DFT results

CuV₂Si₄ (Cmcm); PBE; lattice parameter a 3.453 Å; lattice parameter b 29.77 Å; cell parameter along the c axis 3.530 Å
NiIr₁₁ (P-6m2); PBE; lattice parameter a 2.736 Å; cell parameter along the c axis 26.47 Å; density ρ 21.02 g cm⁻³; avg. NN distance rNN 2.698 Å; smallest first-neighbour distance of iridium 2.596 Å; maximum first-shell Ir–neighbour separation r_max 2.744 Å